Simulation summary

r2SCAN + one-dimensional multiphonon theory with HSE06 coupling run on A-type lanthanum(III) oxide, lanthanum-site titanium, total magnetic moment 1 μB for q = 0 and 0 μB for q = -1, metastable configuration at q = 0 (remark: the spin is unsure; one vibration describes it poorly; such values missed their lab check badly, and real capture can be far faster) finished: direct NMP electron capture cross section, 300 K, charge state 0 = 5.1e-18 cm²
PBEsol ΔSCF on r2SCAN geometries run on magnesia (MgO), defect pair of magnesium-site gallium and a magnesium vacancy, charge -1, atom: Ga with 6 O at 1.96 to 2.14 Å, part of the defect (remark: such values missed their lab check, which had only other elements) finished: ΔEB(Ga 2p) relative to Ga_Mg (q = +1) = -0.81 eV